DFT results

According to r2SCAN+rVV10, an unsupported 6-cation-layer (010) slab cleaved from ferroelectric o-ZrO2 (Pca21) (c-axis polarization, 1 HF added to each side of the slab, in-plane cell area 27 Å²) (remark: not checked against measurements) has a mean bond length of F bound to 1 cation (at the surface) of 1.97 Å, a mean Bader charge of F bound to 1 cation (at the surface) of -0.74 e, a mean bond length of O bound to 2 cations (at the surface) of 1.97 Å, a mean Bader charge of O bound to 2 cations (at the surface) of -1.21 e, a mean bond length of O bound to 4 cations (at the surface) of 2.21 Å and a mean Bader charge of O bound to 4 cations (at the surface) of -1.37 e.